Calculated properties

ωB97X-D3(BJ) predicts that the gas-phase reaction Al(CH3CH(CH3)O)(CH3)2 + Si(NH2)4 → Al(NHSi(NH2)3)(CH3)2 + CH3CH(CH3)OH (second reactant: a molecular model of an amino group; surface modeled: silicon nitride) has a newly formed H–O bond distance in product 2 of 0.96 Å and a H–O Mayer bond order in the second product (new bond) of 0.98.

ωB97X-D3(BJ) gives the gas-phase reaction Ru(chd)(CO)2 + SiF(OH)(OSiH3)2 → RuH(OSiF(OSiH3)2)(chd)(CO)2 (second reactant: a molecular model of a silanol beside a fluoride; surface modeled: silica; chd: 1,3-cyclohexadiene) (remark: the path may end in a higher isomer of the product) a r(H···O) in the product (cleaved bond) of 3.68 Å, a Mayer bond index for the cleaved H-O bond in the product of 0.00, a Ru-H distance in the product (new bond) of 1.59 Å, a Mayer's bond order for the new ruthenium-hydrogen bond in the reaction product of 0.79, a Ru-O distance in the product (new bond) of 2.14 Å and a Mayer's bond order for the new ruthenium-oxygen bond in the reaction product of 0.48.

ωB97X-D3(BJ) predicts that the transition state of the gas-phase protolysis Co(acac)2 + HCl → Co(acac)Cl + Hacac (quartet path; Hacac: acetylacetone (enol), acac: acetylacetonate) has a H-O distance (forming bond) of 1.39 Å and a Mayer bond order between the bond-forming H and O atoms of 0.23.

ωB97X-D3(BJ) predicts that the product complex of the gas-phase reaction Al(CH3CH(CH3)O)(CH3)2 + Si(OH)(CH3)(OSiH3)2 → Al(OSi(CH3)(OSiH3)2)(CH3)2 + CH3CH(CH3)OH (singlet; second reactant: a molecular model of a silanol beside a methyl; surface modeled: a low-k organosilicate) has a r(H–O) for the bond made in the reaction of 0.99 Å and a H-O Mayer bond order (bond formed by the reaction) of 0.88.

ωB97X-D3(BJ) predicts that the reactant complex of the gas-phase protolysis Ir(acac)(cod) + N2H4 → Ir(NH2NH)(cod) + Hacac (singlet; Hacac: acetylacetone (enol), acac: acetylacetonate, cod: 1,5-cyclooctadiene) has a r(H–O) for the bond made in the reaction of 2.12 Å and a H-O Mayer bond order (bond formed by the reaction) of 0.03.

ωB97X-D3(BJ) predicts that the transition state of the gas-phase reaction Mo(MeCp)(CO)(NO) + B(OH)(OSiH3)2 → MoH(OB(OSiH3)2)(MeCp)(CO)(NO) (singlet path; second reactant: a molecular model of boron's hydroxyl; surface modeled: silica) has a length of the H-O bond being cleaved of 1.38 Å, a Mayer bond order of the breaking H–O bond of 0.27, a Mo-H distance (forming bond) of 1.74 Å, a Mayer bond order between the bond-forming Mo and H atoms of 0.47, a Mo-O distance (forming bond) of 2.16 Å and a Mayer bond order between the bond-forming Mo and O atoms of 0.36.

ωB97X-D3(BJ) gives the reactant complex of the gas-phase protolysis Al(CH3CH(CH3)O)(CH3)2 + N2H4 → Al(NH2NH)(CH3)2 + CH3CH(CH3)OH (in the singlet electronic state) a r(H–O) for the bond made in the reaction of 2.12 Å and a H-O Mayer bond order (bond formed by the reaction) of 0.05.

ωB97X-D3(BJ) predicts that the transition state of the gas-phase reaction Mo(CO)5 + SiF(OH)(OSiH3)2 → MoH(OSiF(OSiH3)2)(CO)5 (singlet path; second reactant: a molecular model of a silanol beside a fluoride; surface modeled: silica) has a length of the H-O bond being cleaved of 1.51 Å, a Mayer bond order of the breaking H–O bond of 0.19, a Mo-H distance (forming bond) of 1.72 Å, a Mayer bond order between the bond-forming Mo and H atoms of 0.50, a Mo-O distance (forming bond) of 2.21 Å and a Mayer bond order between the bond-forming Mo and O atoms of 0.41.

ωB97X-D3(BJ) predicts that the gas-phase reaction CH3C(O)OH + cyclo[OSiH2OSiH2OSiH2] → CH3C(O)OSiH2OSiH2OSiH2OH (second reactant: a molecular model of a siloxane ring of three Si; surface modeled: silica) has a r(H···O) in the product (cleaved bond) of 2.01 Å, a Mayer bond index for the cleaved H-O bond in the product of 0.04, a H-O distance in the product (new bond) of 0.97 Å, a Mayer's bond order for the new hydrogen-oxygen bond in the reaction product of 0.92, a Si-O distance in the product (new bond) of 1.70 Å and a Mayer's bond order for the new silicon-oxygen bond in the reaction product of 1.02.

ωB97X-D3(BJ) predicts that the transition state of the gas-phase addition VOCl3 + H2O → V(OH)2Cl3 (singlet path) has a length of the H-O bond being cleaved of 1.29 Å, a Mayer bond order of the breaking H–O bond of 0.34, a V-O distance (forming bond) of 1.98 Å, a Mayer bond order between the bond-forming V and O atoms of 0.81, a H-O distance (forming bond) of 1.14 Å and a Mayer bond order between the bond-forming H and O atoms of 0.54.

ωB97X-D3(BJ) predicts that the reactant complex of the gas-phase reaction Ru(tmm)(CO)2 + Si(OH)(CH3)(OSiH3)2 → RuH(OSi(CH3)(OSiH3)2)(tmm)(CO)2 (singlet; second reactant: a molecular model of a silanol beside a methyl; surface modeled: a low-k organosilicate; tmm: trimethylenemethane) has a H–O distance (bond broken in the reaction) of 0.96 Å, a Mayer bond index of the H-O bond that the reaction cleaves of 0.91, a r(Ru–H) for the bond made in the reaction of 3.34 Å, a Ru-H Mayer bond order (bond formed by the reaction) of 0.00, a r(Ru–O) for the bond made in the reaction of 4.08 Å and a Ru-O Mayer bond order (bond formed by the reaction) of 0.00.

ωB97X-D3(BJ) predicts that the gas-phase reaction CH3C(O)OH + Si(OH)(OSiH3)3 → H2O + Si(OSiH3)3(OC(O)(CH3)) (second reactant: a molecular model of a lone silanol; surface modeled: silica) has a H–O internuclear separation for the new bond in the first-listed product of 0.96 Å, a MBO of the newly formed H–O bond in product 1 of 1.00, a newly formed Si–O bond distance in product 2 of 1.68 Å, a Si–O Mayer bond order in the second product (new bond) of 1.11 and a q(Si) (Hirshfeld, reaction site, second product) of 0.62 e.